compound, symmetry, theory, bulk modulus B [GPa]
Ba2Bi2O2S3, No. 12, DFT-PBEsol, 46